Calculated properties

(010) SnGeN2 surface (Ima2), 11.5 Å slab; HSE06+D3(BJ); calculated min. direct gap 1.686 eV
(11-20) SnPbSi6 surface (R3m), 12.3 Å slab; MACE-MPA-0 (machine-learned potential); γ_surf 0.63 J/m²
MgAg2Al (Fm-3m), (110) surface, 4.6 Å film; DFT (PBEsol); average DOS within approximately ±0.2 eV of the Fermi level 0.299 states/eV per atom
In3GaO6 (R3); DFT (PBEsol); density 7.101 g/cm³; mean nearest-neighbour (NN) spacing 2.048 Å; lattice constant a 5.391 Å; cell length c 14.22 Å; In–neighbour distance averaged over the 6 closest atoms 2.192 Å; Ga–neighbour distance averaged over the 6 closest atoms 2.025 Å
Zr2Sn2Se5S3, two-dimensional (2D) nanosheet; DFT-LDA (remark: doubtful: it includes the strain energy of another functional's geometry); formation enthalpy -0.83 eV atom⁻¹
Mo2S3Se (Pmn2_1), As at the S position (As(S)) (site 3 of 3), 1 of 12 replaced; PBE+D3(BJ); lattice constant a 3.198 Å; lattice parameter b 12.09 Å; cell length c 5.532 Å; ⟨dNN⟩ (dopant site, 3-fold coordination) 2.534 Å; change in average atomic volume -0.593 %
HfZrBr8 (P2); rVV10 (remark: doubtful); hole effective mass (harmonic mean over directions) 1.213 mₑ
Zr8N5 (P-4m2), Sn at the Zr position (Sn(Zr)) (site 1 of 4), x_Sn = 6.25%; r2SCAN meta-GGA; average DOS within approximately ±0.4 eV of the Fermi level 0.463 states/eV per atom
(100) TiZrO4 surface (P-42_1m), 7.2 Å slab; PET-OMat-S (machine-learned potential); γ_surf 0.87 J/m²
Ge3Si5 (Cm), Ga at the Si position (Ga(Si)) (site 3 of 5), 1 of 20 replaced; DFT (PBEsol); calculated gap between the highest occupied and lowest unoccupied levels 0.000 eV
BiSbTe3 (R3m), two-dimensional (2D) nanosheet, number of layers: 1; DFT-LDA; formation enthalpy -0.10 eV atom⁻¹
WNb (Cmmm), (010) surface, 13.7 Å film; DFT (PBE); γ_surf 2.64 J/m²
SnBiSbS4, neutral Sb vacancy (V(Sb)) in a sheet, supercell size: 28 atoms, reference: pure elements; PBE+D3(BJ) (remark: doubtful: it includes the strain energy of another functional's geometry); formation enthalpy 2.17 eV
GeSi2N4 (Pm), Ce at the Si position (Ce(Si)) (site 1 of 4), 1 of 12 replaced; DFT (PBEsol); substitution energy 1.94 eV
willemite-II silicon nitride (I-43d), C at the N position (C(N)), 1 of 16 replaced; DFT (PBE); total spin magnetic moment of the cell 1 Bohr magnetons; largest single-site spin moment (m_max) 0.372 Bohr magnetons
PdPtSe4 (P2_1/c); DFT (PBEsol) (remark: doubtful: the cell and its end members may not have kept one structure); excess enthalpy over a mechanical mixture of Pa-3 PdSe2 and Pa-3 PtSe2 -0.334 meV per atom
(010) TiIrO4 surface (Cmmm), 12.9 Å slab; DFT (PBE); E_vac − EF 5.91 eV
Ag2InSn (P4/mmm); PET-OMAD-S (machine-learned potential); second-order elastic constant C11 75.37 GPa; second-order elastic constant C12 67.42 GPa; second-order elastic constant C13 62.88 GPa; second-order elastic constant C33 97.50 GPa; second-order elastic constant C44 -0.96 GPa
hexagonal MnNiGe, Au at the Ni position (Au(Ni)), x_Au = 25%; PW91; average DOS within approximately ±0.4 eV of the Fermi level 0.613 states/eV per atom; spin polarisation of the electronic states near the Fermi level -15.63 %; total spin magnetic moment of the cell 12.55 Bohr magnetons; largest single-site spin moment (m_max) 3.609 Bohr magnetons
BaSrTi2O6 (Amm2), In substituting for Ti, 1 in 6; DFT (PBEsol); calculated widest gap in the density of states around EF 2.249 eV; calculated gap between the highest occupied and lowest unoccupied levels 0.000 eV; vs experiment: Ba0.5Sr0.5TiO3 (alloy, Pm-3m): optical gap = 3.05 eV (film, spin-coated at 5500 rpm on Si(100), annealed 850 C, reflectance Tauc plot)
Ni3Al4 (C2/m); DFT (PBEsol); formation enthalpy -0.41 eV atom⁻¹
diamond (carbon), Si at a substitutional site (Si(C)), 1 of 32 replaced; MACE-MPA-0 (machine-learned potential); substitution energy 3.85 eV
B2Te5 (I4/m); DFT (PBE); formation enthalpy 0.20 eV atom⁻¹
TaNbC2 (P4/mmm); DFT-LDA; excess enthalpy over a mechanical mixture of Fm-3m TaC and Fm-3m NbC -3.006 meV per atom
WMoSi4 (C2/m); RPBE (remark: doubtful: it includes the strain energy of another functional's geometry); formation enthalpy -0.36 eV atom⁻¹
monoclinic HfO2 (P21/c), (010) surface, 7.8 Å film; DFT (PBE); CBM depth below vacuum 1.91 eV; vs experiment: HfO2 (phase not stated): electron affinity = 2.7 eV
Zn2SSe (P3m1), neutral Se vacancy (V(Se)) (site 2 of 3), 36 atoms/cell; DFT (PBEsol); mean outward NN displacement Δr around the defect -0.345 Å; max. displacement of host atoms 0.522 Å
Al2NP (P3m1); DFT (PBE); formation enthalpy -0.68 eV atom⁻¹
vanadium(III) oxybromide (VOBr) (Pmmn), two-dimensional (2D) nanosheet, number of layers: 1; DFT-LDA (remark: doubtful: it includes the strain energy of another functional's geometry); formation enthalpy -1.93 eV atom⁻¹
CdSiAs2 (R3m), (11-20) surface, 6.1 Å film; DFT (PBEsol); γ_surf 0.35 J/m²
Sn2Si3C4Ge (P3m1); DFT-LDA; average DOS within approximately ±0.4 eV of the Fermi level 0.105 states/eV per atom
ScRh3B (Pm-3m), neutral Rh-on-Sc antisite (Rh(Sc)), supercell size: 40 atoms, reference: pure elements; DFT (PBE); formation enthalpy 5.25 eV